DFT results

We ran DFT (PBE) on CaHf(BO3)2 (Pmn21) and found that its density is 5.15 g/cm³, its energy above competing phases is 165 meV/atom and its cohesive energy is 6.74 eV/atom.